Computed values

compound	symmetry	system	theory	remark	result
monoclinic HfO2 (-111) surface after fluorination (18.3 × 10¹⁴ F atoms/cm²)	-	I atom (bonded to Hf; one of 3 alike) of intact adsorbed HfI4, coverage 0.76 per nm²	PBEsol ΔSCF on r²SCAN+rVV10 geometries	not checked against measurements; the surface is metastable, as it has a lower form; at best metastable, as a reacted form is lower; a bond of the surface opens	I 3d5/2 binding energy minus that of I bonded to Hf in gaseous HfI4 -1.13 eV
gaseous InMe(OH2)	-	name: aqua(methyl)indium	binary-encounter-Bethe (BEB) theory on G0W0 levels//ωB97X-D3(BJ)	this method missed its lab check	maximum total electron-impact ionization cross section 11.2 Å²
Si	-	(Au_Si–Te_Si) defect complex, charge +1, spin 1, about C3v symmetry, nucleus: Si with 4 Si at 2.35 to 2.36 Å, 5.92 Å from the atom with the most spin, mean of 6 alike	PBEsol on HSE06 geometries	the ground state is unsure; the isotropic part lacks core polarization	A_iso(²⁹Si) -9.95 MHz; anisotropic part b of the silicon-29 hyperfine interaction (where A∥ = a + 2b) -2.16 MHz
amorphous phase of In-Ga-Zn-O with 2:3:1 cation stoichiometry	-	O atom (bonded to 1 In, 1 Ga and 1 Zn; 2.08 Å from the defect) at interstitial H (charge +1; as a hydroxyl; nearest metals Ga at 2.3 Å, Zn at 2.5 Å, In at 2.6 Å, Ga at 3.0 Å and In at 3.2 Å)	HSE06 on r²SCAN geometries	such values missed their lab check; a learned potential made the glass	nuclear quadrupole coupling constant C_Q of ¹⁷O -4.48 MHz
[In(C3H4N2)3(H2O)3]³⁺ complex in water	-	octahedral, singlet, ligand bound by 3 ring N, protonated at ring N ×3; ligand, in any protonation state: imidazole	B3LYP-D4/C-PCM with 12 explicit outer waters	-	average distance between In and the coordinating ring N of the ligand 2.217 Å; average In–OH₂ bond length 2.225 Å; number of H-bonds donated to outer-shell waters 8; no. of H-bonds accepted from outer H₂O 0.00
hexagonal La2O3	P-3m1	N on O's site next to Si on La's site, charge 0, at a 4-fold site of O, C1 but nearly Cs symmetry, local vibrational mode: the 5th highest of 5	r2SCAN meta-GGA	may lie within the host's longitudinal optical band	fractional contribution to the kinetic energy of the mode from one oxygen atom located 1.70 Å from the defect silicon 0.39; KE(defect N)/KE(mode) 0.12; KE(defect Si)/KE(mode) 0.09; proportion of the vibrational mode's kinetic energy carried by an O neighbour 1.68 Å away from the Si of the defect (greater share of 2 such neighbours) 0.08; mode kinetic energy fraction on O at 1.68 Å from the defect Si atom (lower value of 2 such neighbors) 0.07
zinc blende Ge0.5Si0.5	-	point defect Mg_Si, ordered model, neutral, 2 unpaired electrons	HSE06 (partly with r²SCAN force constants) + T-matrix and Boltzmann transport	the same calculation in r2SCAN missed its lab check; leaves out scattering by the defect's spin or reorientation; the change in the bonds probably reaches beyond the atoms calculated; rough, as its electronic state depends on the k-points; the real, disordered material conducts heat much less well	concentration of defects at which the phonon thermal conductivity at room temperature falls by 10% 1.6e+18 cm^-3; concentration of defects at which the phonon thermal conductivity at room temperature falls by 50% 3.2e+19 cm^-3
monoclinic O2Zr	-	point defect Tc_Zr, net spin 3 μB at charge 0 and 2 μB at charge -1	HSE06 hybrid DFT	such energies were too low in their lab check	vertical emission energy for radiative electron capture at charge state 0 0.57 eV; vertical excitation energy from the defect level to the CBM, initial charge state -1 2.23 eV
Nb_6/O-TiN(111) (full O layer on the next N sites)	-	unreacted with the surface	DFT (PBEsol)	the same calculation in r2SCAN+rVV10 missed its lab check; a larger cell may hold a lower, longer shape; an idealized termination	energy difference between heaped or upright and flat-lying structures (former minus latter) -2.09 eV
OH-terminated α-cristobalite SiO2(101) with 4.9 single Si-OH groups per nm²	-	gain peak (mostly the symmetric C-H stretch of CH3 bonded to O) in the infrared difference spectrum (after less before, reacting groups only, field normal to the surface, 20 cm-1 line width) of the step Hf-O-H* + Ti(OMe)4 → Hf-O-Ti(OMe)3* + MeOH (earlier: HfCl4 binds at O-H and loses Cl as HCl, then H2O replaces the grafted group's Cl with OH, releasing HCl (three times)), 1.6 nm² cell	r²SCAN+rVV10	such values missed their lab check in r2SCAN+rVV10; the product may have lower forms	ν̃_harm 2987 cm-1
NV2	P-31m	point defect Mn_i	RPBE on r²SCAN geometries	not checked against measurements	solution energy of Mn relative to bulk Mn 3.65 eV
reaction of HF2⁻(aq) with the low-k SiOCH model cluster Si(OH)3-CH3 that cleaves the Si–C bond	-	4 further explicit waters, etchant at 1 mol/L, associative path	DLPNO-CCSD(T)/CBS//B3LYP-D4 plus ωB97M-V/SMD solvation	this method missed its lab check	activation free energy at 25 °C (largest rise from the reactants or any earlier minimum) 159.6 kJ/mol; log10 of the Eyring rate constant per bond (s⁻¹) at 25 °C and 1 M etchant -15.2
SiH2Cl–H bond-breaking step SiH3Cl* → SiH2Cl* + H* on Si-terminated t-MoSi2(112) with 4.0 N(CH3)2 nm⁻² preadsorbed	-	1.24 nm² cell	rev-vdW-DF2	-	length of the breaking Si-H bond in the transition state 1.66 Å; transition-state imaginary-mode wavenumber with immobile slab atoms, sign dropped 201 cm-1; total net Bader charge of the adsorbed species in the TS geometry -0.31 e; change in forward activation energy on including zero-point energy -0.09 eV
adsorbed CC(O)CHC(C)O on the Al/Cu-terminated (001) facet of the η2 phase of CuAl (lattice parameters a > c > b)	-	-	r²SCAN+rVV10//rev-vdW-DF2	the same calculation in rev-vdW-DF2 missed its lab check	formation energy E_f with respect to gaseous CH4, H2O and H2 7.75 eV
clean Ru(0001)	-	band of the umbrella of CH3 bonded to N (mixed with the antisymmetric deformation of CH3 bonded to N; 2 modes per cell) at the reacting site before the step NMe2* → MeN=CH2* + H* (earlier: NMe2 is adsorbed alone), 1.0 nm² cell	DFT (PBEsol)	not checked against measurements	per-cell infrared absorption intensity for light polarized normal to the surface 6.2 km/mol
surface obtained by adding 3.1 HF units per nm² to clean Ge(100) with p(2×2) dimer buckling	-	recoil ejection of H from the surface, kick along the outward normal to the H atom, which has 1 H-Ge bond to the surface and lies 0.12 Å below the highest atom, 1.28 nm² cell at 0 K, one trajectory after a recoil of 3.308 eV	r²SCAN molecular dynamics	-	upward displacement of the H atom at 2.27 fs 0.53 Å; upward displacement of the H atom at 5.34 fs 1.05 Å; upward displacement of the H atom at 9.99 fs 1.55 Å; upward displacement of the H atom at 16.6 fs 2.04 Å